| Formula | Symmetry | System | Functional | Remark | Result |
|---|---|---|---|---|---|
| Ir4Zn3Si | I4/mmm | Cu(Zn) defect (14-fold site), on 1 of 12 sublattice sites | HSE12 | - | electronic DOS in a window of about ±0.4 eV centered on the Fermi energy 0.204 states/eV per atom |
| CuAg3Cd2I8 | C2 | - | HSE | - | electron effective mass m* 0.28 m_0 |
| Pb2AuI7 | P-1 | - | HISS | doubtful | electron effective mass m* 0.79 m_0 |
| orthorhombic Ta3N5 | - | vanadium dopant on a Ta site (site 2 of 2), on 1 of 18 sublattice sites | HSE | - | theoretical largest spacing between adjacent energy levels near the Fermi level 2.146 eV; theoretical energy gap between occupied and unoccupied states 2.146 eV |
| SnGeSe4 | - | Bi substituting for Sn in a sheet, 1 in 4 | HSE | doubtful: it includes the strain energy of another functional's geometry | substitution energy E_sub 1.20 eV |
| Ta3Mo8 | C2/m | - | rev-vdW-DF2 | - | electronic DOS in a window of about ±0.4 eV centered on the Fermi energy 0.500 states/eV per atom |
| InAl5As6 | Pm | - | TPSS | doubtful: it includes the strain energy of another functional's geometry | ΔEf -0.43 eV/atom |
| Sr2AuGe3 | Fmmm | Cd(Au) defect, on 1 of 4 sublattice sites | HSE | - | substitution energy E_sub 1.22 eV |
| Rb2NaMnO4 | P21/m | Ru substituting for Mn, 1 in 4 | GGA-PBEsol | - | M_tot per cell 7 Bohr magnetons; largest single-site spin moment (m_max) 1.447 Bohr magnetons |
| Ti4CrCN4 | R-3m | neutral Ti(Cr) defect, cell size N_atoms = 40 | GGA-PBEsol | - | electronic DOS in a window of about ±0.4 eV centered on the Fermi energy 0.405 states/eV per atom; spin polarization around the Fermi energy -0.23 %; M_tot per cell 4.582 Bohr magnetons; largest single-site spin moment (m_max) 1.698 Bohr magnetons |
| Ba3Sc2ZrO9 | P-3m1 | - | AM05 | - | electronic DOS in a window of about ±0.4 eV centered on the Fermi energy 0.798 states/eV per atom |
| β-Mn3Al9Si | - | Ag(Mn) defect, on 1 of 6 sublattice sites | r2SCAN+rVV10 | - | substitution energy E_sub 2.08 eV |